Simulation summary

Calculations on an ordered monolayer of the thiol C18H38S (R-SH → RS* + ½ H2, R = octadecyl) on bare (100) surface of ZrN (3.82 × 10¹⁴ molecules/cm², 2 per cell) with optB88-vdW on rev-vdW-DF2 geometries (remark: not checked against measurements; noisy by about 0.05 eV) yield a work function of the surface without the monolayer of 2.70 eV.
With r2SCAN+rVV10 on rev-vdW-DF2 geometries, we obtain for an ordered monolayer of C6H6O (R-OH → RO* + ½ H2, R = phenyl) on clean W(110) (4.72 × 10¹⁴ molecules/cm², 2 per cell) (remark: not checked against measurements) a work function of the surface without the monolayer of 5.02 eV.
Calculations on an ordered monolayer of the alkyne C10H18 (R-C≡CH → RCC* + ½ H2, R = octyl) on clean Al(111) (4.15 × 10¹⁴ molecules/cm², 2 per cell) with optB88-vdW on rev-vdW-DF2 geometries (remark: not checked against measurements; noisy by about 0.05 eV) yield a work function of the surface without the monolayer of 4.21 eV.
Calculations on an ordered monolayer of the thiol C6H5F9S (R-SH → RS* + ½ H2, R = 1H,1H,2H,2H-perfluorohexyl) on clean Cu(100) (3.16 × 10¹⁴ molecules/cm², 1 per cell) with r2SCAN+rVV10 on rev-vdW-DF2 geometries (remark: not checked against measurements) yield a work function of the surface without the monolayer of 4.66 eV.
Calculations on an ordered monolayer of the carboxylic acid C13H23F3O2 (R-COOH → RCOO* + ½ H2, R = 12,12,12-trifluorododecyl) on clean Ir(111) (3.93 × 10¹⁴ molecules/cm², 1 per cell) with rev-vdW-DF2 (remark: not checked against measurements) yield a work function of the surface without the monolayer of 5.78 eV.
With rev-vdW-DF2, we obtain for an ordered monolayer of the thiol C6H6S (R-SH → RS* + H*, R = phenyl, H* on a surface anion) on bare RuO2(110) (5.1 molecules per nm², 2 per cell) (remark: not checked against measurements; r2SCAN+rVV10's magnetism here may be an artefact) a work function of the surface without the monolayer of 5.68 eV.
Calculations on an ordered monolayer of the carboxylic acid C19H38O2 (R-COOH → RCOO* + ½ H2, R = octadecyl) on bare θ-TaN(0001), Ta termination (3.84 × 10¹⁴ molecules/cm², 2 per cell) with r2SCAN+rVV10 on rev-vdW-DF2 geometries (remark: not checked against measurements) yield a work function of the surface without the monolayer of 5.24 eV.
With optB88-vdW on rev-vdW-DF2 geometries, we obtain for an ordered monolayer of the alcohol C12H26O (R-OH → RO* + ½ H2, R = dodecyl) on bare (110) surface of RuAl (3.99 × 10¹⁴ molecules/cm², 1 per cell) (remark: not checked against measurements; r2SCAN+rVV10's magnetism here may be an artefact; noisy by about 0.05 eV) a work function of the surface without the monolayer of 4.91 eV.
With rev-vdW-DF2, we obtain for an ordered monolayer of the thiol C4H10S (R-SH → RS* + ½ H2, R = butyl) on adsorbate-free W2N(001) (tetragonal, β-Mo2N prototype) (3.64 × 10¹⁴ molecules/cm², 2 per cell) (remark: not checked against measurements) a work function of the surface without the monolayer of 4.23 eV.
Calculations on an ordered monolayer of the thiol C18H38S (R-SH → RS* + ½ H2, R = octadecyl) on clean Co(0001) (5.44 × 10¹⁴ molecules/cm², 2 per cell) with optB88-vdW on rev-vdW-DF2 geometries (remark: not checked against measurements; noisy by about 0.05 eV) yield a work function of the surface without the monolayer of 5.24 eV.
With optB88-vdW on rev-vdW-DF2 geometries, we obtain for an ordered monolayer of the carboxylic acid C3H6O2 (R-COOH → RCOO* + ½ H2, R = ethyl) on clean Rh(111) (4.02 × 10¹⁴ molecules/cm², 1 per cell) (remark: not checked against measurements; noisy by about 0.05 eV) a work function of the surface without the monolayer of 5.46 eV.
With rev-vdW-DF2, we obtain for an ordered monolayer of the phosphonic acid C4H11O3P (R-PO(OH)2 → RPO3H* + ½ H2, R = butyl) on clean Ti(0001) (3.37 × 10¹⁴ molecules/cm², 1 per cell) (remark: not checked against measurements; r2SCAN+rVV10's magnetism here may be an artefact) a work function of the surface without the monolayer of 4.60 eV.
Calculations on an ordered monolayer of the carboxylic acid C12H22O2 (R-COOH → RCOO* + ½ H2, R = undec-10-enyl) on clean Ta(110) (4.35 × 10¹⁴ molecules/cm², 1 per cell) with BEEF-vdW on rev-vdW-DF2 geometries (remark: not checked against measurements) yield a work function of the surface without the monolayer of 5.01 eV.
With optB88-vdW on rev-vdW-DF2 geometries, we obtain for an ordered monolayer of the thiol C18H38S (R-SH → RS* + ½ H2, R = octadecyl) on clean Re(0001) (5.08 × 10¹⁴ molecules/cm², 1 per cell) (remark: not checked against measurements; noisy by about 0.05 eV) a work function of the surface without the monolayer of 5.25 eV.
With optB88-vdW on rev-vdW-DF2 geometries, we obtain for an ordered monolayer of the amine C12H27N (R-NH2 → RNH2*, R = dodecyl) on bare CoSi2(111), ending in a Si-Co-Si trilayer (3.28 × 10¹⁴ molecules/cm², 2 per cell) (remark: not checked against measurements; noisy by about 0.05 eV) a work function of the surface without the monolayer of 5.32 eV.
With optB88-vdW on rev-vdW-DF2 geometries, we obtain for an ordered monolayer of the amine C10H6F17N (R-NH2 → RNH2*, R = 1H,1H,2H,2H-perfluorodecyl) on bare Pt(111) (2.5 molecules per nm², 1 per cell) (remark: not checked against measurements; noisy by about 0.05 eV) a work function of the surface without the monolayer of 6.00 eV.